Computed values

crystal & space group & system & theory & remark & result \\
\hline
bixbyite Y₂O₃ & - & substitutional Mn impurity at the Y site, 6-fold O-coordinated Y site, mean distance 2.28 Å, total magnetic moment 4 μB for q = +2 and 3 μB for q = +1 & HSE & the same atoms are lower as another defect; the host also self-traps holes; from an extrapolated curve; such barriers missed their lab check, and real ones can be far lower & Marcus barrier for hole capture in charge state +1 0.21 eV \\
vacancy-compensated La-doped HfO$_2$ in the antipolar Pbca structure, 12.5% La on cation sites, 3.12% V_O on O sites & - & polar-phase (111) in-plane lattice, ε$_∥$ = 0%, this phase in its lowest-energy epitaxial orientation, single quasirandom Hf$_{28}$La$_4$O$_{62}$ supercell & r²SCAN+rVV10 & - & volume per cation site 34.38 Å3; average in-plane normal stress, (σ$_1$ + σ$_2$)/2, tension positive 0.7 GPa \\
Mo (molybdenum) & Im$\bar{3}$m, no. 229 & ordered alloy with Ti on 1 of 16 Mo sites, neutral Mo$_{15}$Ti supercell, space group Pm-3m, uniaxial tension along [100], transverse stresses relaxed & r²SCAN & - & transverse strain perpendicular to the loading direction and to [010] at 1% tensile strain -0.3 %; transverse strain perpendicular to the loading direction and to [010] at 2.5% tensile strain -0.6 %; transverse strain perpendicular to the loading direction and to [010] at 5% tensile strain -1.3 %; transverse strain perpendicular to the loading direction and to [010] at 7.5% tensile strain -1.8 %; transverse strain perpendicular to the loading direction and to [010] at 10% tensile strain -2.4 %; transverse strain perpendicular to the loading direction and to [010] at 12.5% tensile strain -3.2 % \\
amorphous In-Ga-Zn-O (In:Ga:Zn = 1:3:2) & - & Ga atom (bonded to 4 O; 3.56 Å from the defect) at an O vacancy holding one H (charge -1; as H on metal; the missing O was bonded to 2 Ga and 1 Zn; nearest metals Ga at 1.5 Å, Ga at 1.7 Å, Zn at 2.3 Å, Ga at 3.2 Å and Ga at 3.3 Å) & r²SCAN & such values missed their lab check; a learned potential made the glass; metals trap two of the electrons, and in HSE06 such forms are almost never as stable as charge +1 & ⁷¹Ga quadrupolar coupling constant C_Q -8.0 MHz; EFG asymmetry parameter η 0.66 \\
Ta(CH$_3$)(NH$_3$)Cl$_2$ adsorbate on an ε-TaN(10$\bar{1}$1) slab with N termination & - & - & rev-vdW-DF2 & some starts fell apart, so it may be short-lived & sum of net atomic Bader charges over the adsorbate 0.04 e; change in work function due to adsorption of one adsorbate per 1.12 nm² -0.12 eV \\
hydroxylated m-ZrO$_2$($\bar{1}$11) with 4.5 bridging OH/nm² & - & band of the Hf-Cl stretch of Cl bonded to Hf (one mode per cell) at the reacting site before the step O-HfCl3* + H2O → O-HfCl2(OH)* + HCl (earlier: HfCl4 binds at O-H and loses Cl as HCl), 1.3 nm² supercell & GGA-PBEsol & not checked against measurements; less sure, as it couples to atoms that were held; rough, from few k-points & total in-plane IR intensity per cell (both components added) 98 km/mol \\
zinc-blende aluminium phosphide & F$\bar{4}$3m, no. 216 & Ag$_{Al}$ defect & HSE & - & emission bandwidth at 300 K for electron capture by a center of charge -1 0.26 eV \\
wurtzite GaN co-doped with Ca (16.7% of cation sites) and Zr (16.7% of cation sites) & - & (0001) thin film under 0% biaxial strain, one quasirandom Ga$_{32}$Ca$_8$Zr$_8$N$_{48}$ supercell, monodomain state & r²SCAN+rVV10 & - & frozen-ion piezoelectric stress coefficient e33 -0.82 C/m²; ionic contribution to the piezoelectric coefficient e33 2.31 C/m²; clamped-ion component C33 of the elastic tensor 348 GPa \\